DFT results

According to r2SCAN+rVV10 shifted to the HSE06 gap, tetragonal LaCeO2Br2 (space group P4mm, tetragonal) has a direct absorption edge (α = 1 μm⁻¹) of 4.63 eV, a calculated onset–gap separation (E_onset − E_gap) of 1.09 eV, a direct absorption edge (α = 10 μm⁻¹) of 7.20 eV, a direct optical absorption coefficient α at λ = 589 nm of 0.00 per μm and an ideal solar cell efficiency for a 0.5 μm thick absorber with direct absorption only of 0.2 %. At the r2SCAN shifted to the HSE06 gap level, rhombohedral CdPdF6 (space group R-3, rhombohedral) shows a direct absorption edge (α = 1 μm⁻¹) of 4.28 eV, a calculated onset–gap separation (E_onset − E_gap) of 0.20 eV, a direct absorption edge (α = 10 μm⁻¹) of 4.43 eV, a direct optical absorption coefficient α at λ = 589 nm of 0.00 per μm and an ideal solar cell efficiency for a 0.5 μm thick absorber with direct absorption only of 0.0 %. According to r2SCAN+rVV10 shifted to the HSE06 gap, monoclinic C4H8ClCuOS (space group P21/c, monoclinic) has a direct absorption edge (α = 1 μm⁻¹) of 4.74 eV, a calculated onset–gap separation (E_onset − E_gap) of 0.08 eV, a direct absorption edge (α = 10 μm⁻¹) of 5.12 eV, a direct optical absorption coefficient α at λ = 589 nm of 0.00 per μm and an ideal solar cell efficiency for a 0.5 μm thick absorber with direct absorption only of 0.0 %. At the r2SCAN+rVV10 shifted to the HSE06 gap level, triclinic C3H19NNa2O12P2 (space group P-1, triclinic) shows a direct absorption edge (α = 1 μm⁻¹) of 6.80 eV, a calculated onset–gap separation (E_onset − E_gap) of 0.57 eV, a direct absorption edge (α = 10 μm⁻¹) of 8.40 eV, a direct optical absorption coefficient α at λ = 589 nm of 0.00 per μm and an ideal solar cell efficiency for a 0.5 μm thick absorber with direct absorption only of 0.0 %. At the r2SCAN shifted to the HSE06 gap level, trigonal CdNpTiO6 (space group P-31c, trigonal) shows a direct absorption edge (α = 1 μm⁻¹) of 3.78 eV, a calculated onset–gap separation (E_onset − E_gap) of 0.32 eV, a direct absorption edge (α = 10 μm⁻¹) of 4.49 eV, a direct optical absorption coefficient α at λ = 589 nm of 0.00 per μm and an ideal solar cell efficiency for a 0.5 μm thick absorber with direct absorption only of 0.4 %. At the r2SCAN+rVV10 shifted to the HSE06 gap level, RbTlMgCl4 (space group P21/m) shows a direct absorption edge (α = 1 μm⁻¹) of 4.88 eV, a calculated onset–gap separation (E_onset − E_gap) of 0.03 eV, a direct absorption edge (α = 10 μm⁻¹) of 5.64 eV, a direct optical absorption coefficient α at λ = 589 nm of 0.00 per μm and an ideal solar cell efficiency for a 0.5 μm thick absorber with direct absorption only of 0.0 %. According to r2SCAN+rVV10 shifted to the HSE06 gap, monoclinic Rb3Ca2PaSe6 (space group C2/m, monoclinic) has a direct absorption edge (α = 1 μm⁻¹) of 3.10 eV, a calculated onset–gap separation (E_onset − E_gap) of 0.03 eV, a direct absorption edge (α = 10 μm⁻¹) of 3.37 eV, a direct optical absorption coefficient α at λ = 589 nm of 0.00 per μm and an ideal solar cell efficiency for a 0.5 μm thick absorber with direct absorption only of 3.0 %. At the r2SCAN shifted to the HSE06 gap level, monoclinic Ca2Pd3O8 (space group C2/m, monoclinic) shows a direct absorption edge (α = 1 μm⁻¹) of 3.04 eV, a calculated onset–gap separation (E_onset − E_gap) of 0.22 eV, a direct absorption edge (α = 10 μm⁻¹) of 3.33 eV, a direct optical absorption coefficient α at λ = 589 nm of 0.00 per μm and an ideal solar cell efficiency for a 0.5 μm thick absorber with direct absorption only of 4.0 %. At the r2SCAN shifted to the HSE06 gap level, PmCoH6 (space group R-3m) (remark: 4f levels left out) shows a direct absorption edge (α = 1 μm⁻¹) of 3.54 eV, a calculated onset–gap separation (E_onset − E_gap) of 0.88 eV, a direct absorption edge (α = 10 μm⁻¹) of 3.88 eV, a direct optical absorption coefficient α at λ = 589 nm of 0.00 per μm and an ideal solar cell efficiency for a 0.5 μm thick absorber with direct absorption only of 0.8 %. At the r2SCAN shifted to the HSE06 gap level, trigonal FrY(SeO4)2 (space group P-3, trigonal) shows a direct absorption edge (α = 1 μm⁻¹) of 6.73 eV, a calculated onset–gap separation (E_onset − E_gap) of 0.54 eV, a direct absorption edge (α = 10 μm⁻¹) of 7.26 eV, a direct optical absorption coefficient α at λ = 589 nm of 0.00 per μm and an ideal solar cell efficiency for a 0.5 μm thick absorber with direct absorption only of 0.0 %. At the r2SCAN+rVV10 shifted to the HSE06 gap level, monoclinic C8H5ClN2O (space group P21/c, monoclinic) shows a direct absorption edge (α = 1 μm⁻¹) of 3.28 eV, a calculated onset–gap separation (E_onset − E_gap) of 0.08 eV, a direct absorption edge (α = 10 μm⁻¹) of 3.35 eV, a direct optical absorption coefficient α at λ = 589 nm of 0.00 per μm and an ideal solar cell efficiency for a 0.5 μm thick absorber with direct absorption only of 2.4 %. At the r2SCAN+rVV10 shifted to the HSE06 gap level, monoclinic C6H16GaNO (space group P21, monoclinic) shows a direct absorption edge (α = 1 μm⁻¹) of 6.34 eV, a calculated onset–gap separation (E_onset − E_gap) of 0.22 eV, a direct absorption edge (α = 10 μm⁻¹) of 7.45 eV, a direct optical absorption coefficient α at λ = 589 nm of 0.00 per μm and an ideal solar cell efficiency for a 0.5 μm thick absorber with direct absorption only of 0.0 %. At the r2SCAN+rVV10 shifted to the HSE06 gap level, triclinic C12H12Cl2CoN2 (space group P-1, triclinic) shows a direct absorption edge (α = 1 μm⁻¹) of 4.12 eV, a calculated onset–gap separation (E_onset − E_gap) of 0.01 eV, a direct absorption edge (α = 10 μm⁻¹) of 4.61 eV, a direct optical absorption coefficient α at λ = 589 nm of 0.00 per μm and an ideal solar cell efficiency for a 0.5 μm thick absorber with direct absorption only of 0.0 %. According to r2SCAN shifted to the HSE06 gap, monoclinic Na3SmTm2O6 (space group C2/m, monoclinic) (remark: 4f levels left out) has a direct absorption edge (α = 1 μm⁻¹) of 5.79 eV, a calculated onset–gap separation (E_onset − E_gap) of 0.00 eV, a direct absorption edge (α = 10 μm⁻¹) of 6.26 eV, a direct optical absorption coefficient α at λ = 589 nm of 0.00 per μm and an ideal solar cell efficiency for a 0.5 μm thick absorber with direct absorption only of 0.0 %. According to r2SCAN shifted to the HSE06 gap, orthorhombic LaBSe3 (space group Pna21, orthorhombic) has a direct absorption edge (α = 1 μm⁻¹) of 2.87 eV, a calculated onset–gap separation (E_onset − E_gap) of 0.09 eV, a direct absorption edge (α = 10 μm⁻¹) of 3.23 eV, a direct optical absorption coefficient α at λ = 589 nm of 0.00 per μm and an ideal solar cell efficiency for a 0.5 μm thick absorber with direct absorption only of 5.9 %. According to r2SCAN shifted to the HSE06 gap, tetragonal KLiZnSe2 (space group I-4m2, tetragonal) has a direct absorption edge (α = 1 μm⁻¹) of 2.96 eV, a calculated onset–gap separation (E_onset − E_gap) of 0.09 eV, a direct absorption edge (α = 10 μm⁻¹) of 3.75 eV, a direct optical absorption coefficient α at λ = 589 nm of 0.00 per μm and an ideal solar cell efficiency for a 0.5 μm thick absorber with direct absorption only of 4.9 %. At the r2SCAN shifted to the HSE06 gap level, orthorhombic CaB2S4 (space group Pbcn, orthorhombic) shows a direct absorption edge (α = 1 μm⁻¹) of 3.12 eV, a calculated onset–gap separation (E_onset − E_gap) of 0.10 eV, a direct absorption edge (α = 10 μm⁻¹) of 3.57 eV, a direct optical absorption coefficient α at λ = 589 nm of 0.00 per μm and an ideal solar cell efficiency for a 0.5 μm thick absorber with direct absorption only of 3.4 %. According to r2SCAN+rVV10 shifted to the HSE06 gap, Cs2HfI5Cl (space group I4mm) has a direct absorption edge (α = 1 μm⁻¹) of 3.20 eV, a calculated onset–gap separation (E_onset − E_gap) of 0.22 eV, a direct absorption edge (α = 10 μm⁻¹) of 3.47 eV, a direct optical absorption coefficient α at λ = 589 nm of 0.00 per μm and an ideal solar cell efficiency for a 0.5 μm thick absorber with direct absorption only of 3.1 %. According to r2SCAN shifted to the HSE06 gap, Li2NdDyO2Se2 (space group P4mm) (remark: 4f levels left out) has a direct absorption edge (α = 1 μm⁻¹) of 4.36 eV, a calculated onset–gap separation (E_onset − E_gap) of 0.86 eV, a direct absorption edge (α = 10 μm⁻¹) of 4.48 eV, a direct optical absorption coefficient α at λ = 589 nm of 0.00 per μm and an ideal solar cell efficiency for a 0.5 μm thick absorber with direct absorption only of 0.2 %. According to r2SCAN shifted to the HSE06 gap, monoclinic K6HF5 (space group C2/m, monoclinic) has a direct absorption edge (α = 1 μm⁻¹) of 5.99 eV, a calculated onset–gap separation (E_onset − E_gap) of 0.18 eV, a direct absorption edge (α = 10 μm⁻¹) of 6.06 eV, a direct optical absorption coefficient α at λ = 589 nm of 0.00 per μm and an ideal solar cell efficiency for a 0.5 μm thick absorber with direct absorption only of 0.0 %. At the r2SCAN shifted to the HSE06 gap level, trigonal Cs3Tl(SeO4)2 (space group P-3m1, trigonal) shows a direct absorption edge (α = 1 μm⁻¹) of 5.90 eV, a calculated onset–gap separation (E_onset − E_gap) of 0.88 eV, a direct absorption edge (α = 10 μm⁻¹) of 5.98 eV, a direct optical absorption coefficient α at λ = 589 nm of 0.00 per μm and an ideal solar cell efficiency for a 0.5 μm thick absorber with direct absorption only of 0.0 %. At the r2SCAN+rVV10 shifted to the HSE06 gap level, triclinic C13H9Cl2N5O2S (space group P-1, triclinic) shows a direct absorption edge (α = 1 μm⁻¹) of 4.58 eV, a calculated onset–gap separation (E_onset − E_gap) of 0.06 eV, a direct absorption edge (α = 10 μm⁻¹) of 4.76 eV, a direct optical absorption coefficient α at λ = 589 nm of 0.00 per μm and an ideal solar cell efficiency for a 0.5 μm thick absorber with direct absorption only of 0.0 %. According to r2SCAN shifted to the HSE06 gap, Rb2NaPuO4 (space group P2/m) has a direct absorption edge (α = 1 μm⁻¹) of 3.44 eV, a calculated onset–gap separation (E_onset − E_gap) of 0.38 eV, a direct absorption edge (α = 10 μm⁻¹) of 4.61 eV, a direct optical absorption coefficient α at λ = 589 nm of 0.00 per μm and an ideal solar cell efficiency for a 0.5 μm thick absorber with direct absorption only of 0.7 %. According to r2SCAN+rVV10 shifted to the HSE06 gap, rhombohedral LiTlSr2Br6 (space group R3, rhombohedral) has a direct absorption edge (α = 1 μm⁻¹) of 4.83 eV, a calculated onset–gap separation (E_onset − E_gap) of 0.04 eV, a direct absorption edge (α = 10 μm⁻¹) of 5.24 eV, a direct optical absorption coefficient α at λ = 589 nm of 0.00 per μm and an ideal solar cell efficiency for a 0.5 μm thick absorber with direct absorption only of 0.0 %.